DFT results

Task: estimate the LDA result for TiNiGe half-Heusler.
Answer: volume per atom 14.2 Å^3/atom

Task: estimate the GGA-PBEsol result for GaB2As2Sb in I-4m2.
Answer: volume per atom 17.9 Å^3/atom